Simulation summary

We ran r²SCAN with semicore states on an O atom (bonded to 1 In, 1 Ga and 1 Zn at 1.79 to 2.05 Å) in amorphous InGaZnO_x (In/Ga/Zn molar ratio 2/1/1) (defect-free, quenched sample 2) (remark: such values missed their lab check; a learned potential made the glass) and found that its quadrupole coupling C_Q of ¹⁷O is 5.42 MHz.

When an O atom (bonded to 2 In and 2 Ga; 3.98 Å from the defect) at interstitial H (charge -1; as a hydroxyl; nearest metals Ga at 2.4 Å, Ga at 2.4 Å, Zn at 2.5 Å, In at 3.1 Å and In at 3.2 Å) in amorphous InGaZnO₄ quenched at 3 K/ps is calculated with HSE06 on r²SCAN geometries (remark: such values missed their lab check; a learned potential made the glass; metals trap two of the electrons, and in HSE06 such forms are almost never as stable as charge +1; includes a lasting rearrangement of the glass), the quadrupole coupling C_Q of ¹⁷O is -2.40 MHz.

We ran r²SCAN on an O atom (bonded to 3 In and 1 Ga; 3.44 Å from the defect) at interstitial H (charge +1; as a hydroxyl; nearest metals Zn at 2.2 Å, Zn at 2.3 Å, Zn at 2.4 Å, In at 2.8 Å and In at 2.9 Å) in amorphous In-Ga-Zn oxide (In:Ga:Zn = 5:1:6) (remark: such values missed their lab check; a learned potential made the glass) and found that its quadrupole coupling C_Q of ¹⁷O is 3.54 MHz and its field-gradient asymmetry η is 0.74.

We ran LAK on r²SCAN geometries on an O atom (bonded to 3 In and 1 Zn; 3.46 Å from the defect) at interstitial H (charge -1; as H on metal; nearest metals In at 1.7 Å, In at 1.9 Å, In at 2.7 Å, In at 2.8 Å and In at 3.4 Å) in amorphous InZnO_x (In/Zn = 1/1) (remark: such values missed their lab check; a learned potential made the glass; usually not the lowest form at this charge) and found that its quadrupole coupling C_Q of ¹⁷O is -1.24 MHz.

We ran LAK on r²SCAN geometries on an O atom (bonded to 1 Ga and 2 Zn; 3.69 Å from the defect) at interstitial H (charge +1; as a hydroxyl; nearest metals Ga at 2.5 Å, Zn at 2.6 Å, Zn at 2.6 Å, Ga at 2.7 Å and In at 2.7 Å) in amorphous In-Ga-Zn oxide (In:Ga:Zn = 1:1:2) (remark: such values missed their lab check; a learned potential made the glass; the sign means little, as η is near 1) and found that its quadrupole coupling C_Q of ¹⁷O is -4.14 MHz.

When an O atom (bonded to 1 In, 1 Ga and 1 Zn; 2.90 Å from the defect) at an O vacancy (charge 0; the missing O was bonded to 1 In, 2 Ga and 1 Zn; nearest metals Ga at 1.6 Å, In at 1.6 Å, Zn at 1.9 Å, Ga at 3.2 Å and Ga at 3.2 Å) in amorphous InGaZnO_x (In/Ga/Zn molar ratio 1/2/1) is calculated with r²SCAN (remark: such values missed their lab check; a learned potential made the glass; includes a lasting rearrangement of the glass), the quadrupole coupling C_Q of ¹⁷O is 5.12 MHz and the field-gradient asymmetry η is 0.30.

When an O atom (of a hydroxyl; neighbours In at 2.15 Å (which has 6 O), In at 2.27 Å (5 O); H at 0.967 Å; 0.97 Å from the defect) at interstitial H (charge -1; as a hydroxyl; nearest metals In at 2.5 Å, In at 2.7 Å, In at 2.7 Å, In at 2.7 Å and In at 2.8 Å) in amorphous InGaO_x (In/Ga = 3/1) is calculated with r²SCAN (remark: such values missed their lab check; a learned potential made the glass; it may ionize in a larger cell; metals trap two of the electrons, and in HSE06 such forms are almost never as stable as charge +1; the sign means little, as η is near 1), the quadrupole coupling C_Q of ¹⁷O is -5.79 MHz and the field-gradient asymmetry η is 0.93.

We ran HSE06 on r²SCAN geometries on an O atom (bonded to 1 In and 3 Zn; 3.73 Å from the defect) at interstitial H (charge +1; as a hydroxyl; nearest metals Zn at 2.3 Å, Zn at 2.4 Å, Zn at 2.4 Å, Zn at 2.5 Å and Zn at 2.9 Å) in amorphous InZnO_x (In/Zn = 1/5) (remark: such values missed their lab check; a learned potential made the glass; includes a lasting rearrangement of the glass) and found that its quadrupole coupling C_Q of ¹⁷O is -2.29 MHz.

We ran HSE06 on r²SCAN geometries on an O atom (bonded to 2 In and 1 Ga; 3.79 Å from the defect) at interstitial H (charge +1; as a hydroxyl; nearest metals In at 2.5 Å, In at 2.8 Å, In at 2.9 Å, In at 3.1 Å and In at 3.1 Å) in amorphous InGaZnO_x (In/Ga/Zn molar ratio 3/1/1) (remark: such values missed their lab check; a learned potential made the glass) and found that its quadrupole coupling C_Q of ¹⁷O is 4.86 MHz.

We ran r²SCAN on an O atom (bonded to 4 Zn; to 5 Zn without the defect; 1.77 Å from the defect) at an O vacancy holding two H (charge +2; as one H on metal and a hydroxyl; the missing O was bonded to 2 In and 2 Zn; nearest metals Zn at 1.8 Å, Zn at 2.3 Å, In at 2.5 Å, In at 2.6 Å and Zn at 2.8 Å) in amorphous In-Zn oxide (In:Zn = 1:3) (remark: such values missed their lab check; a learned potential made the glass) and found that its quadrupole coupling C_Q of ¹⁷O is -3.27 MHz and its field-gradient asymmetry η is 0.76.

We ran LAK on r²SCAN geometries on an O atom (bonded to 3 Ga; 3.14 Å from the defect) at an O vacancy (charge +2; the missing O was bonded to 2 Ga and 1 Zn; nearest metals Zn at 2.7 Å, Ga at 2.7 Å, Ga at 3.1 Å, Zn at 3.7 Å and Ga at 3.8 Å) in amorphous GaZnO_x (Ga/Zn = 1/1) (remark: such values missed their lab check; a learned potential made the glass) and found that its quadrupole coupling C_Q of ¹⁷O is 3.43 MHz.

We ran HSE06 on r²SCAN geometries on an O atom (bonded to 3 In; 3.11 Å from the defect) at an O vacancy holding one H (charge -1; as H on metal; the missing O was bonded to 1 In, 1 Ga and 1 Zn; nearest metals Zn at 1.8 Å, In at 1.8 Å, In at 2.8 Å, In at 2.9 Å and Ga at 3.1 Å) in amorphous In-Ga-Zn oxide (In:Ga:Zn = 4:2:3) (remark: such values missed their lab check; a learned potential made the glass; metals trap two of the electrons, and in HSE06 such forms are almost never as stable as charge +1) and found that its quadrupole coupling C_Q of ¹⁷O is 3.85 MHz.

We ran r²SCAN on an O atom (bonded to 2 In and 1 Ga; to 3 In and 1 Ga without the defect; 2.41 Å from the defect) at an O vacancy (charge +2; the missing O was bonded to 2 In and 1 Ga; nearest metals Ga at 2.5 Å, In at 2.5 Å, In at 2.6 Å, Ga at 2.7 Å and In at 3.4 Å) in amorphous In-Ga oxide (In:Ga = 1:1) (remark: such values missed their lab check; a learned potential made the glass) and found that its quadrupole coupling C_Q of ¹⁷O is 5.17 MHz and its field-gradient asymmetry η is 0.74.

We ran HSE06 on r²SCAN geometries on an O atom (bonded to 1 In and 2 Ga; 3.21 Å from the defect) at interstitial H (charge -1; as a hydroxyl; nearest metals Zn at 2.4 Å, Zn at 2.5 Å, Ga at 2.5 Å, Zn at 2.8 Å and In at 3.1 Å) in amorphous InGaZnO_x (In/Ga/Zn molar ratio 1/3/2) (remark: such values missed their lab check; a learned potential made the glass; metals trap two of the electrons, and in HSE06 such forms are almost never as stable as charge +1; includes a lasting rearrangement of the glass) and found that its quadrupole coupling C_Q of ¹⁷O is 3.64 MHz.

When an O atom (bonded to 3 In and 1 Zn at 1.98 to 2.19 Å) in amorphous In-Ga-Zn oxide (In:Ga:Zn = 2:2:1) (defect-free, quenched sample 7) is calculated with HSE06 on r²SCAN geometries (remark: such values missed their lab check; a learned potential made the glass), the quadrupole coupling C_Q of ¹⁷O is -2.10 MHz.

When an O atom (bonded to 3 Ga; 2.31 Å from the defect) at interstitial H (charge +1; as a hydroxyl; nearest metals Ga at 2.3 Å, Ga at 2.4 Å, Ga at 2.5 Å, Ga at 2.5 Å and Ga at 3.1 Å) in amorphous Ga-Zn oxide (Ga:Zn = 5:1) is calculated with r²SCAN (remark: such values missed their lab check; a learned potential made the glass), the quadrupole coupling C_Q of ¹⁷O is 4.61 MHz and the field-gradient asymmetry η is 0.45.

When an O atom (bonded to 2 In and 2 Zn; 3.56 Å from the defect) at an O vacancy holding two H (charge +2; as one H on metal and a hydroxyl; the missing O was bonded to 2 In and 1 Zn; nearest metals In at 2.0 Å, In at 2.1 Å, Zn at 2.3 Å, In at 3.2 Å and Zn at 3.3 Å) in amorphous InGaZnO_x (In/Ga/Zn molar ratio 5/1/3) is calculated with r²SCAN (remark: such values missed their lab check; a learned potential made the glass), the quadrupole coupling C_Q of ¹⁷O is -2.40 MHz and the field-gradient asymmetry η is 0.65.

When an O atom (bonded to 1 In, 2 Ga and 1 Zn at 1.91 to 2.31 Å) in amorphous In-Ga-Zn oxide (In:Ga:Zn = 1:1:4) (defect-free, quenched sample 2) is calculated with LAK on r²SCAN geometries (remark: such values missed their lab check; a learned potential made the glass), the quadrupole coupling C_Q of ¹⁷O is -2.59 MHz.